When Al2Ga2OsRu in P4/mmm is calculated with Meep, on r2SCAN, the wire-grid extinction ratio at 365 nm is 52.5 dB and the wire-grid transmittance at 365 nm is 54 %.
When a (1 0 0)-oriented Sc3C4 surface in P2/c is calculated with DFT (r2SCAN), the surface energy is 1.5 J/m².
We ran Boltzmann equation in r2SCAN on Be4SiO6 in C222 (temperature: 300) and found that its mean lattice thermal conductivity at 300 K by the Boltzmann equation in r2SCAN is 89.69 W/(m K), its lattice thermal conductivity in its worst direction at 300 K by the Boltzmann equation in r2SCAN is 86.07 W/(m K), its ratio of the best direction's lattice thermal conductivity to the worst's at 300 K by the Boltzmann equation in r2SCAN is 1.12, its mean width of the phonons, as a share of their frequency, at 300 K by the Boltzmann equation in r2SCAN is 0.29 % and its share of the lattice thermal conductivity that is tunnelling between modes at 300 K by the Boltzmann equation in r2SCAN is 0.31 %.
When Sn2PdTl2Cs2Te9 in Fmmm is calculated with hybrid DFT (HSE06), the computed band gap is 0.7 eV.
We ran DFT (r2SCAN) on KMgB4 in P6/mmm and found that its net moment is 0.0 μB per atom.
When AuTmTe2 in C2/m is calculated with r2SCAN+rVV10, the energy of formation is -0.9 eV per atom.
When TlCs3Te3 in Cmce (temperature: 300) is calculated with Boltzmann equation in PET-MAD, on a structure that the potential relaxed and DFT didn't, the share of the lattice thermal conductivity that is tunnelling between modes at 300 K by the Boltzmann equation in a learned potential is 32.17 %, the share of the heat-carrying phonons' scattering that is by four-phonon collisions at 300 K by the Boltzmann equation in a learned potential is 14.8 %, the free path beyond which half of the heat is carried at 300 K by the Boltzmann equation in a learned potential is 8.8 nm, the lattice thermal conductivity along a at 300 K by the Boltzmann equation in a learned potential is 0.25 W/(m K), the lattice thermal conductivity along b at 300 K by the Boltzmann equation in a learned potential is 0.24 W/(m K) and the lattice thermal conductivity along c at 300 K by the Boltzmann equation in a learned potential is 0.26 W/(m K).
When MnFe2Co3 in P-3m1 is calculated with DFT (r2SCAN), the largest atomic moment is 3.26 μB, the magnetisation is 2.37 T, the size of the spin polarisation at Fermi level is 79 % and the lead of parallel spins over the best other order is 210 meV per magnetic atom.
We ran r2SCAN+rVV10 on a (11-20)-oriented CsGe7P15 surface in R3m (remark: may be polar) and found that its surface energy is 0.8 J/m².
We ran r2SCAN+rVV10 on SbTeI in C2/m (temperature: 300) and found that its lattice thermal conductivity along c at 300 K by the Boltzmann equation in r2SCAN is 0.70 W/(m K).
We ran hybrid DFT (HSE06) on GeTe in Cmc21 and found that its computed band gap is 0.9 eV. In experiments on GeTe (amorphous), the optical gap is 0.52 eV (298 K, photon energy where absorption coefficient is 100 cm-1).
When Ac5Sn3O in P63/mcm is calculated with r2SCAN+rVV10, the shear modulus is 32 GPa and the Young's modulus is 81 GPa.
We ran r2SCAN+U+rVV10 on AlCuF5 in C2/c and found that its shear modulus is 46 GPa and its Young's modulus is 113 GPa.
We ran DFT (PBEsol) on the (10-1) surface of Ca2Mo2C3 in C2/m and found that its work function is 3.4 eV.
When La8Mg2P3S6 in P-3m1 is calculated with r2SCAN+rVV10, the net moment is 0.0 μB per atom.
We ran DFT (r2SCAN) on Ta7B8S8 in P3m1 and found that its volume is 15 Å³ per atom.